Simulation summary

With PET-MAD-S 1.6 (machine-learned potential), we obtain for ordered CaNbSn0.75Ge0.25 (No. 38) an atomic volume of 24.3 Å3/atom.
Calculations on a neutral nitrogen-site vacancy (next to 2 Ge and 1 Si) in ordered Sn0.5Ge2Si0.5N4 (No. 82) (28-atom supercell) with HSE06 yield a mean radial displacement of the defect's first coordination shell (positive outward) of -0.006 Å and a maximum atomic displacement in the host lattice of 0.212 Å.